Simulation summary

At the r2SCAN level, ZnV2O6 (space group Pbcn) shows an electron effective mass including polaronic renormalisation of 11 m_0.